Computed values

Formula & System & Theory & Remark & C_Q (e²qQ/h) of ⁷¹Ga [MHz] \\
\hline
amorphous InGaZnO4 of low density (4.75 g/cm³) & Ga atom (bonded to 4 O at 1.81 to 1.88 Å) (the lower in coupling of 2 such), defect-free, quenched sample 1 & LAK on r2SCAN geometries & such values missed their lab check; a learned potential made the glass & -17.6 \\